Calculated properties

| crystal | symmetry | case | method | remark | result |
|---|---|---|---|---|---|
| electron-induced heterolytic cleavage C₅F₁₂ → CF₃CF₂CF₂CF₂CF₂⁺ + F⁻ in the gas phase | - | parent molecule: perfluoropentane | B2GP-PLYP-D3(BJ)//ωB97X-D3(BJ) | not checked against measurements | thermochemical onset at 0 K 10.74 eV |
| a 4-atom Ti cluster on bare MgO(100) | - | unreacted with the surface | rev-vdW-DF2 | the same calculation in r2SCAN+rVV10 missed its lab check | energy of the heaped or upright form less the flat-lying form 1.03 eV |
| otherwise clean silicon(001)-2×1, strained by +3.0% in-plane | - | reaction H* + H* → H2(g) (recombinative desorption) at neighbouring atoms of two dimers in one row (Si-H and Si-H), 2.51 nm² surface cell | transition-state theory on HSE06-D3(BJ)//r2SCAN+rVV10 | r2SCAN+rVV10 missed its lab check on barriers; a bare dimer is flat rather than buckled in some state; on this stretched face a flat dimer may be lower | base-10 logarithm of the barrier-crossing rate constant in s⁻¹ at 400 °C -2.5; base-10 logarithm of the barrier-crossing rate constant in s⁻¹ at 600 °C 1.3; base-10 logarithm of the barrier-crossing rate constant in s⁻¹ at 800 °C 3.7; base-10 logarithm of the barrier-crossing rate constant in s⁻¹ at 1000 °C 5.3 |
| incoming O atom adsorbed on Mo(110) with 4.6 O per nm² already on the surface | - | surface cell area 1.75 nm² | RPBE//rev-vdW-DF2 | the same calculation in rev-vdW-DF2 missed its lab check on clean surfaces | formation energy referenced to gas-phase H₂O and H₂ -1.20 eV |
| CoSi₂ (cobalt disilicide) | Fm-3m, cubic | fluorite structure, uniaxial tension along [110], all other stress components relaxed | GGA-PBEsol | the same calculation in r2SCAN missed its lab check; in r2SCAN an instability sets in before the peak | theoretical tensile strength, taken at the first true-stress peak 27.4 GPa |
| clean Ru(0001) surface versus an a-Al₂O₃ surface with 7.2 OH groups per nm² | - | initial uptake of tricarbonyl(trimethylenemethane)ruthenium after the inhibitor bis(dimethylamino)dimethylsilane (100 Pa; a full layer wherever it stays), precursor supplied at 10 Pa | transition-state theory on optB88-vdW//r2SCAN+rVV10 (no better than guessing on published processes) | r2SCAN+rVV10 missed its lab check on sticking probabilities; first steps on ideal surfaces, not a film's selectivity; one patch of a glass that a learned potential made; the limits are for a further step that takes 1 s or no time; the slab has a lower form; this approach missed its lab check on selectivity; uptake on Ru(0001) may be too high | minimum log10 ratio of the uptake rate on Ru(0001) to that on Al₂O₃ at 150 °C 3.5; maximum log10 ratio of uptake rates, Ru(0001) over Al₂O₃, at 150 °C (upper bound) 9.6 |
| Ru | P63/mmc | jump of one solute Re atom into a neighboring Ru vacancy, 2.7 Å jump with fractional vector 1, 1, 0 | GGA-PBEsol | not checked against measurements | energy barrier Eb 2.59 eV |
| β-Si3N4 | P63/m | Hf on Si's site next to O on N's site, charge -3, C1 but nearly Cs symmetry, atom: the defect's O, with 1 Si and 1 Hf as neighbours | r²SCAN | - | on-site force constant along the stiffest axis (all other atoms fixed) 39.6 eV/Å²; on-site IFC (intermediate axis, other atoms fixed) 13.8 eV/Å²; on-site force constant along the softest direction (all other atoms fixed) 5.02 eV/Å² |
| one Au atom on free-standing monolayer 1T-PtSe2 with one Se vacancy in the upper face | - | - | rev-vdW-DF2 on r2SCAN+rVV10 geometries | the same calculation in r2SCAN+rVV10 missed its lab check | E_ads at the most favorable site, referenced to the isolated atom, positive for binding 3.13 eV; energy at the penetration transition state, referenced to the free atom -0.75 eV; energy of the lowest-energy site referenced to the adatom on the pristine sheet -1.73 eV; transition-state energy for passing through the sheet, relative to an adatom on the pristine sheet 0.64 eV |
| Ru₄₅Ta₃₀C₂₅ with an amorphous structure | - | structure obtained by quenching the liquid | GGA-PBEsol | a learned potential made the glass | representative C-to-nearest-C distance 3.03 Å; typical C-to-nearest-Ta distance 2.16 Å; typical C-to-nearest-Ru distance 2.02 Å; representative Ta-to-nearest-Ta distance 2.95 Å; typical Ta-to-nearest-Ru distance 2.60 Å; representative Ru-to-nearest-Ru distance 2.62 Å |
| gas-phase oxidative addition RhCp + SiH2Cl2 → Rh(SiH2Cl)CpCl | - | - | ωB97X-D3(BJ) | - | Hirshfeld charge of Rh in the first reactant 0.23 e; Si–Cl bond length (reacting bond, second reactant) 2.04 Å; Mayer bond order of the reacting Si-Cl bond in the second reactant 1.18; q_Hirshfeld(Si) in reactant 2 0.35 e |
| InAs (indium(III) arsenide) | - | S_As, defect charge +1, concentration 1e20 cm⁻³, carrier-phonon scattering not included | HSE06 (partly with r2SCAN force constants) + T-matrix and Boltzmann transport | the same calculation in r2SCAN missed its lab check on dopants that give free carriers | mode-averaged phonon scattering rate at 0.5 THz due solely to defect-induced mass disorder 0.0075 ns⁻¹; mode-averaged phonon scattering rate at 1 THz due solely to defect-induced mass disorder 0.16 ns⁻¹; mode-averaged phonon scattering rate at 1.5 THz due solely to defect-induced mass disorder 1.7 ns⁻¹; mode-averaged phonon scattering rate at 2 THz due solely to defect-induced mass disorder 4.4 ns⁻¹ |
| HfZrO₄ (HZO) | Pc, monoclinic | Hᵢ, spin-polarized, total moment 1 μB at charge state 0 and 0 μB at charge state -1 | r²SCAN | one charge is never the lowest (negative U) | mass-weighted displacement ΔQ between charge states 0 and -1 5.63 amu^½ Å; peak atomic displacement for the 0/-1 charge-state pair 0.63 Å |
| aqueous [Hf(C3H2O4)(H2O)6]²⁺ | - | square antiprismatic, singlet, ligand bound by 2 carboxyl O; ligand, in any protonation state: malonate | B3LYP-D4/C-PCM with no outer waters | - | shortest Hf–ligand bond distance among the carboxyl O donors 2.076 Å; longest Hf–O(carboxyl) bond length 2.092 Å; d_min(Hf–OH2) 2.239 Å; longest Hf–water bond distance 2.303 Å |
| isolated Sn atom on unsupported graphene with a divacancy whose rim has 4 C sites occupied by N | - | at its landing site | r2SCAN+rVV10 | - | Sn Bader charge 1.30 e; Hirshfeld magnetic moment of Sn 0.00 Bohr magnetons; total magnetisation 0 Bohr magnetons; shortest Sn-N distance 2.25 Å |
| substitutional N on the O site in amorphous Ga-Zn-O (Ga:Zn = 1:5) | - | per-site values, averaged | HSE06 (relaxed in HSE06) | a learned potential made the glass; not checked against measurements, and a related check on crystals missed | O vacancy filling energy relative to ½N₂ (q = 0 empty, q = -1 filled, EF at the CBM, negative if exothermic) 0.23 eV; O vacancy filling energy relative to ½N₂ (q = +2 empty, q = -1 filled, EF at the CBM, negative if exothermic) -0.71 eV |